DFT results

1. interstitial F at the coincidence interface of Si-terminated CoSi2(111) with N-terminated wurtzite AlN(000-1), interfacial solute density of one atom per 1.10 nm², 9:13 surface cells in coincidence at 13.9°, AlN side strained by 0.7% and 0.7%: RPBE (remark: not checked against measurements; an idealized interface, with no sites tried inside the AlN) segregation energy from an interstitial site in bulk CoSi2 (negative if bound) (most stable site) -2.81 eV
2. interstitial N at the coincidence interface of Si-terminated CoSi2(111) with β-Si3N4(0001), interfacial solute density of one atom per 0.49 nm², 4:1 surface cells in coincidence at 0°, Si₃N₄ side strained by -1.2% and -1.2%: DFT (r2SCAN) (remark: not checked against measurements; an idealized interface, with no sites tried inside the Si3N4) segregation energy from an interstitial site in bulk CoSi2 (negative if bound) (most stable site) -1.90 eV
3. interstitial F at the coincidence interface of Si-terminated CoSi2(111) with bcc Ta(110), most stable interstitial site, one solute atom per 1.22 nm², matched at 5:8 surface cells, rotated by 24.7°, Ta strained by 0.5% and -1.5%: DFT (r2SCAN) (remark: not checked against measurements; an idealized interface, with no sites tried inside the Ta) segregation energy from an interstitial site in bulk CoSi2 (negative if bound) -2.36 eV
4. interstitial F at the Si-terminated CoSi₂(111) ∥ Ta-terminated WC-prototype TaN(0001) coincidence interface, preferred interstitial site, one solute in every 0.86 nm², 7:12 surface cells coincident, 10.9° twist, TaN lattice strained by -2.2% and -2.2%: DFT (r2SCAN) (remark: not checked against measurements; an idealized interface, with no sites tried inside the TaN) segregation energy from an interstitial site in bulk CoSi2 (negative if bound) -2.19 eV